Simulation summary

Task: estimate the PBE result for the point defect Sn_Sb in ordered GaSb0.75P0.25 [P-43m] (dopant: Sn, 16.7%).
Answer: density of states within about 0.4 eV of the Fermi level 0.189 states/eV per atom

Task: estimate the LDA result for the Al2CS (11-20) surface [R3m] (8.5 Å thick).
Answer: density of states within about 0.2 eV of the Fermi level 0.240 states/eV per atom

Q: What does PBE give for Ta substituting for Hf in HfZrN2 [P4/mmm] (1 in 8)?
A: The lattice constant a is 3.223 Å, the lattice constant c is 4.557 Å, the mean distance from the doped site to its 6 nearest neighbours is 2.294 Å and the change in volume per atom is -0.523 %.

Task: estimate the r2SCAN result for the CoFe (1 0 0) surface [Cmmm] (5.6 Å thick) (remark: doubtful: it includes the strain energy of another functional's geometry).
Answer: surface energy 2.72 J/m2

Task: estimate the PBEsol result for Mn3Sn [P63/mmc] (remark: doubtful).
Answer: density of states within about 0.2 eV of the Fermi level 0.923 states/eV per atom and spin polarisation near the Fermi level 1.13 %

Q: What does PBEsol give for the point defect B_C (site 2 of 2) in GeC3O8 [C2] (1 out of 6)?
A: The lattice constant a is 6.016 Å, the lattice constant b is 5.982 Å, the lattice constant c is 6.083 Å, the mean distance from the doped site to its 4 nearest neighbours is 1.474 Å and the change in volume per atom is 2.733 %.

Q: What does PBE give for the point defect Al_Co in CoGa2O4 [I41/amd] (1 out of 4)?
A: The lattice constant a is 5.954 Å, the lattice constant c is 8.480 Å, the mean distance from the doped site to its 4 nearest neighbours is 1.840 Å and the change in volume per atom is -0.280 %.

Task: estimate the LDA result for the PbSiC2 (11-20) surface [P3m1] (5.1 Å thick).
Answer: electron affinity 4.58 eV

Q: What does PBE+D3(BJ) give for an isolated sheet of ordered Hf0.5Ti0.5SSe [Pm] (1 layer thick)?
A: The mean distance to the nearest neighbour is 2.494 Å, the height between the outermost atoms is 3.199 Å, the lattice constant a is 3.556 Å and the lattice constant b is 6.157 Å.

Q: What does PBE+D3(BJ) give for the point defect Cl_i (q = 0) in Mg3FCl5 [P3m1] (calculated in a cell of 36 atoms)?
A: The net spin moment of the cell is 1 μB and the largest spin moment on one atom is 0.411 μB.

Task: estimate the MACE-MPA-0 (machine-learned potential) result for the AlTaO4 (1 1 0) surface [I41md] (9.2 Å thick).
Answer: surface energy 1.07 J/m2

Q: What does PBE give for the antifluorite Na2O (1 1 1) surface (16.0 Å thick)?
A: The electron affinity is 1.02 eV.